First-principles data

In3SbS6 [No. 11]
functional: r²SCAN+rVV10
average atomic basin volume of indium from Bader analysis: 16.2 Å3
average atomic basin volume of antimony from Bader analysis: 20.3 Å3
average atomic basin volume of sulfur from Bader analysis: 26.8 Å3